Computed values

crystal	case	functional	remark	result
Cd-substituted GaAlAs2 (P-4m2, 12.5% of the Al sublattice, dopant concentration 1.4×10²¹ cm⁻³)	ordered alloy, periodic array of neutral dopants, at the undoped r2SCAN lattice, no spin-orbit coupling	TASK on r2SCAN geometries	not checked against measurements	distance of the Fermi level below the top of the valence band when as many holes are added to the undoped host's rigid bands 0.296 eV; density of states at the Fermi energy for a rigid-band model of the pristine host with equal hole density 7.4e+21 per eV per cm³
GaAlAs2 (P-4m2) with Zn on 12.5% of the Ga sites (1.4×10²¹ cm⁻³)	ordered alloy, periodic array of neutral dopants, at the undoped r2SCAN lattice, no spin-orbit coupling	HSE06 on r2SCAN geometries	not checked against measurements	depth of the Fermi level below the VBM 0.273 eV; depth of EF below the CB edge 2.126 eV
InAlP2 in the P-4m2 structure with 3.12% substitution of In by Be (3.4×10²⁰ cm⁻³)	ordered alloy, periodic array of neutral dopants, at the undoped r2SCAN lattice, no spin-orbit coupling	TASK on r2SCAN geometries	not checked against measurements	depth of the Fermi level below the VBM 0.149 eV; depth of EF below the CB edge 2.724 eV
CdTe (F-43m) with As on 6.25% of the Te sites (9.0×10²⁰ cm⁻³)	periodic array of neutral dopants, at the undoped r2SCAN+rVV10 lattice, no spin-orbit coupling	LAK on r2SCAN geometries	not checked against measurements	Fermi energy below the valence band edge for jellium doping of the pure host to the same hole density 0.195 eV
Si3Ge in the P-4m2 structure with 2.08% substitution of Si by Be (7.5×10²⁰ cm⁻³)	ordered alloy, periodic array of neutral dopants, site beside 2 Si and 2 Ge, at the undoped r2SCAN lattice, site symmetry mm2, no spin-orbit coupling	DFT-r2SCAN	not checked against measurements; another form is close in energy, and other methods may prefer it	distance of the Fermi level below the top of the valence band when as many holes are added to the undoped host's rigid bands 0.430 eV; density of states at the Fermi energy for a rigid-band model of the pristine host with equal hole density 5.9e+21 per eV per cm³
Si3Ge in the P-4m2 structure with 0.521% substitution of Si by Ga (1.9×10²⁰ cm⁻³)	ordered alloy, periodic array of neutral dopants, site beside 2 Si and 2 Ge, at the undoped r2SCAN lattice, site symmetry mm2, no spin-orbit coupling	TASK on r2SCAN geometries	not checked against measurements; another form is close in energy, and other methods may prefer it	distance of the Fermi level below the top of the valence band when as many holes are added to the undoped host's rigid bands 0.138 eV; density of states at the Fermi energy for a rigid-band model of the pristine host with equal hole density 2.3e+21 per eV per cm³
ZnSe (F-43m) with N on 3.12% of the Se sites (6.9×10²⁰ cm⁻³)	periodic array of neutral dopants, at the undoped r2SCAN lattice, no spin-orbit coupling	DFT-r2SCAN	not checked against measurements	Fermi energy below the valence band edge for jellium doping of the pure host to the same hole density 0.143 eV
Si-substituted AlSb (F-43m, 3.12% Si occupancy on the Sb site, 5.4×10²⁰ cm⁻³)	periodic array of neutral dopants, at the undoped r2SCAN+rVV10 lattice, no spin-orbit coupling	HSE06 on r2SCAN geometries	not checked against measurements	distance of the Fermi level below the top of the valence band when as many holes are added to the undoped host's rigid bands 0.177 eV; density of states at the Fermi energy for a rigid-band model of the pristine host with equal hole density 4.6e+21 per eV per cm³
BP (F-43m) with a substitutional silicon concentration of 1.3×10²¹ cm⁻³ (3.12% of the phosphorus sublattice)	periodic array of neutral dopants, at the undoped r2SCAN lattice, no spin-orbit coupling	HSE06 on r2SCAN geometries	not checked against measurements	distance of the Fermi level below the top of the valence band when as many holes are added to the undoped host's rigid bands 0.357 eV; density of states at the Fermi energy for a rigid-band model of the pristine host with equal hole density 5.8e+21 per eV per cm³
Be-substituted GaP (F-43m, 3.12% Be occupancy on the Ga site, 7.7×10²⁰ cm⁻³)	periodic array of neutral dopants, at the undoped r2SCAN lattice, no spin-orbit coupling	DFT-r2SCAN	not checked against measurements	Fermi energy below the valence band edge for jellium doping of the pure host to the same hole density 0.215 eV
Be-substituted SiGe (F-43m, 1.56% Be occupancy on the Ge site, 3.7×10²⁰ cm⁻³)	ordered alloy, periodic array of neutral dopants, at the undoped r2SCAN lattice, no spin-orbit coupling	TASK on r2SCAN geometries	not checked against measurements	depth of the Fermi level below the VBM 0.300 eV; depth of EF below the CB edge 1.326 eV
InSb (F-43m) with Be on 1.56% of the In sites (2.3×10²⁰ cm⁻³)	periodic array of neutral dopants, at the undoped r2SCAN+rVV10 lattice, no spin-orbit coupling	LAK on r2SCAN geometries	not checked against measurements	depth of the Fermi level below the VBM 0.124 eV; depth of EF below the CB edge 0.475 eV
Sb-substituted ZnTe (F-43m, 1.56% Sb occupancy on the Te site, 2.8×10²⁰ cm⁻³)	periodic array of neutral dopants, at the undoped r2SCAN+rVV10 lattice, no spin-orbit coupling	DFT-r2SCAN	not checked against measurements	distance of the Fermi level below the top of the valence band when as many holes are added to the undoped host's rigid bands 0.102 eV; density of states at the Fermi energy for a rigid-band model of the pristine host with equal hole density 4.2e+21 per eV per cm³
P-substituted CdTe (F-43m, 3.12% P occupancy on the Te site, 4.5×10²⁰ cm⁻³)	periodic array of neutral dopants, at the undoped r2SCAN+rVV10 lattice, no spin-orbit coupling	TASK on r2SCAN geometries	not checked against measurements	depth of the Fermi level below the VBM 0.120 eV; depth of EF below the CB edge 2.070 eV
V-substituted 2H-WS2 (P63/mmc, 3.12% of W replaced, N_V = 5.7×10²⁰ cm⁻³)	bulk layered crystal, periodic array of neutral dopants, at the undoped r2SCAN+rVV10 lattice, no spin-orbit coupling	LAK on r2SCAN+rVV10 geometries	not checked against measurements	depth of the Fermi level below the VBM 0.329 eV; depth of EF below the CB edge 1.474 eV
γ-InSe (R3m) with 6.25 at.% of the In sublattice occupied by Cd (1.1×10^21 cm^-3)	bulk layered crystal, periodic array of neutral dopants, site beside 3 Se and 1 In (in its layer's lower half, along z), at the undoped r2SCAN+rVV10 lattice, site symmetry 3m, no spin-orbit coupling	r2SCAN on r2SCAN+rVV10 geometries	not checked against measurements; another form is close in energy, and other methods may prefer it	depth of the Fermi level below the VBM 0.359 eV; depth of EF below the CB edge 1.106 eV
C-substituted GaAlAs2 (P-4m2, 6.25% of the As sublattice, dopant concentration 1.4×10²¹ cm⁻³)	ordered alloy, periodic array of neutral dopants, at the undoped r2SCAN lattice, no spin-orbit coupling	TASK on r2SCAN geometries	not checked against measurements	Fermi energy below the valence band edge for jellium doping of the pure host to the same hole density 0.294 eV
cubic BN (F-43m) containing 5.3×10²¹ cm⁻³ substitutional C on N sites (6.25% site fraction)	periodic array of neutral dopants, at the undoped r2SCAN lattice, no spin-orbit coupling	LAK on r2SCAN geometries	not checked against measurements	Fermi energy below the valence band edge for jellium doping of the pure host to the same hole density 0.511 eV
Mg-substituted GaP (F-43m, 3.12% Mg occupancy on the Ga site, 7.7×10²⁰ cm⁻³)	periodic array of neutral dopants, at the undoped r2SCAN lattice, no spin-orbit coupling	DFT-r2SCAN	not checked against measurements	Fermi energy below the valence band edge for jellium doping of the pure host to the same hole density 0.215 eV
AlAs (F-43m) with a substitutional zinc concentration of 1.4×10²¹ cm⁻³ (6.25% of the aluminum sublattice)	periodic array of neutral dopants, at the undoped r2SCAN lattice, no spin-orbit coupling	LAK on r2SCAN geometries	not checked against measurements	distance of the Fermi level below the top of the valence band when as many holes are added to the undoped host's rigid bands 0.231 eV; density of states at the Fermi energy for a rigid-band model of the pristine host with equal hole density 8.9e+21 per eV per cm³
Ge-substituted InSb (F-43m, 1.56% Ge occupancy on the Sb site, 2.3×10²⁰ cm⁻³)	periodic array of neutral dopants, at the undoped r2SCAN+rVV10 lattice, no spin-orbit coupling	TASK on r2SCAN geometries	not checked against measurements	Fermi energy below the valence band edge for jellium doping of the pure host to the same hole density 0.134 eV
InP (F-43m) with a substitutional calcium concentration of 1.2×10²¹ cm⁻³ (6.25% of the indium sublattice)	periodic array of neutral dopants, at the undoped r2SCAN+rVV10 lattice, no spin-orbit coupling	LAK on r2SCAN geometries	not checked against measurements	depth of the Fermi level below the VBM 0.193 eV; depth of EF below the CB edge 1.933 eV
GaAlAs2 in the P-4m2 structure with 6.25% substitution of Al by Be (6.8×10²⁰ cm⁻³)	ordered alloy, periodic array of neutral dopants, at the undoped r2SCAN lattice, no spin-orbit coupling	LAK on r2SCAN geometries	not checked against measurements	depth of the Fermi level below the VBM 0.187 eV; depth of EF below the CB edge 1.957 eV
ZnTe (F-43m) with a substitutional nitrogen concentration of 1.1×10²¹ cm⁻³ (6.25% of the tellurium sublattice)	periodic array of neutral dopants, at the undoped r2SCAN+rVV10 lattice, no spin-orbit coupling	DFT-r2SCAN	not checked against measurements	depth of the Fermi level below the VBM 0.203 eV; depth of EF below the CB edge 1.501 eV